First-principles data

Formula & Space group & Theory & Incompressibility [GPa] \\
\hline
hexagonal TiTaAl & P6_3/mmc & PET-MAD-S 1.6 (machine-learned potential) & 138 \\